First-principles data

CuInBr4 (C2/m) | r²SCAN+D3(BJ) | mean distance from the Br site to its 3 nearest neighbours 2.688 Å